Computed values

Crystal, Symmetry, Case, Functional, Remark, Result, experiment
trigonal SiGe5C6, "P31m, #157", -, PET-OMat-S (machine-learned potential), -, longitudinal sound velocity vl (polycrystalline) 8.210 km/s; transverse wave speed cT in a polycrystalline solid 5.227 km/s; Debye temperature from elastic constants 749.4 K, -
TiVSi4, P2/c, -, rev-vdW-DF2, doubtful: it includes the strain energy of another functional's geometry, formation energy -0.5 eV/atom, -
rhombohedral TiZrNTe2, "R3m, #160", -, PBE+D3(BJ), -, atomic volume 19 Å^3/atom, -
trigonal CoNi2Si6, "P-3m1, #164", "(11-20) face, 3.8 Å thick film", DFT (LDA), doubtful, density of electronic states g(E) within roughly 0.2 eV on either side of the Fermi level 0.480 states/eV per atom, -
antifluorite lithia, -, "(111) face, 13.4 Å thick film", DFT-r2SCAN, -, electron affinity (EA) 0.7 eV, -
monoclinic ordered Ge0.25Si0.75, "P2/m, #10", -, DFT-PBE, -, calculated Eg (direct) 0.613 eV, -
MgPt2Al, -, "(001)-oriented film, ~10 Å thick, indexed on the ordered crystal's axes, outermost Mg replaced by Cd", DFT-r2SCAN, -, work function 4.4 eV, -
GeSi15, Amm2, "neutral Si vacancy (site 4 of 8), 32-atom cell", DFT-r2SCAN, -, mean radial displacement of the defect's first coordination shell (positive outward) -0.057 Å; maximum host-atom displacement 0.115 Å, -
cubic elemental silver, "Fm-3m, #225", "(001) face, 8.1 Å thick film", SevenNet-0 (machine-learned potential), -, E_surf 0.9 J/m2, Ag (Fm-3m): mean surface energy 1.13 J/m² (solid-vapor)
MnCoSb4, P2/m, -, DFT-PBE, -, net magnetic moment μ 0.3 μB/atom, -
rhombohedral Zr3Te2S, "R32, #155", "(10-10) face, 9.2 Å thick film", HSE03, -, work function 3.6 eV, -
tetragonal Ti2AgIn, "P4mm, #99", "(110) face, 4.6 Å thick film", DFT (LDA), -, E_surf 1.4 J/m2, -